DFT results

r2SCAN meta-GGA run on Np₃AmO₈ (space group R3̄m) finished: size of the spin moment per americium atom with spin-orbit interaction included = 4.94 Bohr magnetons, total ms (with SOC) = 13.46 μB per formula unit